DFT (PBEsol) run on orthorhombic Mo2HfTiO8 (space group Immm) finished: E_f = -2.57 eV per atom
DFT-LDA run on Ge2BiScS5 (space group P3m1) (remark: doubtful: it includes the strain energy of another functional's geometry) finished: E_f = -0.82 eV per atom
DFT (PBEsol) run on Ta2W2MoN5 (space group C2) finished: E_f = -0.78 eV per atom
DFT (PBE) run on orthorhombic Ba2OCl2 (space group Cmmm) finished: E_f = -2.46 eV per atom
rev-vdW-DF2 run on D019 trititanium aluminide (remark: doubtful: it includes the strain energy of another functional's geometry) finished: E_f = -0.29 eV per atom; vs expt.: formation enthalpy -23.5 kcal/mol (298 K)
DFT (PBEsol) run on Li2TaNbO6 (space group R3), R3 order with 23% unlike pairs finished: E_f = -2.57 eV per atom
DFT (PBEsol) run on monoclinic Ta3PtSi4 (space group Pm) finished: E_f = -0.39 eV per atom
PET-OMAD-S (machine-learned potential) run on rhombohedral SnGe3C4 (space group R-3m) finished: E_f = 0.60 eV per atom
PET-OMAD-S (machine-learned potential) run on rhombohedral AuAgZn6 (space group R-3m) finished: E_f = -0.07 eV per atom
DFT (PBEsol) run on orthorhombic Hf2ZrSiO8 (space group Pmm2) (remark: doubtful: it includes the strain energy of another functional's geometry) finished: E_f = -3.24 eV per atom
DFT (PBE) run on Hg2SeTe (space group R3m) (remark: doubtful) finished: E_f = -0.16 eV per atom
DFT (PBE) run on Ba3HfZr2O9 (space group Cmmm) (remark: doubtful: it includes the strain energy of another functional's geometry) finished: E_f = -3.33 eV per atom
DFT (PBE) run on tetragonal PbAl2HfO6 (space group P4/mmm) finished: E_f = -2.49 eV per atom
MACE-MPA-0 (machine-learned potential) run on SnGeO4 (space group Imm2) finished: E_f = -1.76 eV per atom
DFT-LDA run on tetragonal TaNbTe8 (space group P422) (remark: doubtful: it includes the strain energy of another functional's geometry) finished: E_f = -0.30 eV per atom
DFT (PBEsol) run on cubic Na3AsSe4 (space group I-43m) finished: E_f = -0.68 eV per atom
r2SCAN+D3(BJ) run on B4N3As (space group P-6m2) finished: E_f = 0.13 eV per atom
SevenNet-0 (machine-learned potential) run on PdNi3Si2 (space group P-3m1) finished: E_f = -0.55 eV per atom
DFT (PBE) run on tetragonal LuGaO3 (space group I4/mcm) finished: E_f = -2.56 eV per atom
DFT (PBEsol) run on monoclinic TaNb3P4 (space group C2/m) finished: E_f = -0.65 eV per atom
PET-OMat-S (machine-learned potential) run on orthorhombic CoPt2Ni9 (space group Cmmm) finished: E_f = -0.04 eV per atom
DFT (PBE) run on CdI2-type nickel ditelluride (remark: doubtful: it includes the strain energy of another functional's geometry) finished: E_f = -0.22 eV per atom; vs expt.: formation enthalpy -21 kcal/mol (298 K)
DFT-LDA run on trigonal Ba2LaTi3O9 (space group P-3m1) finished: E_f = -3.61 eV per atom
revPBE run on rock-salt ZnS (space group Fm-3m) finished: E_f = -0.49 eV per atom; vs expt.: ZnS (sphalerite, F-43m): formation enthalpy -205.98 kJ/mol (298.15 K)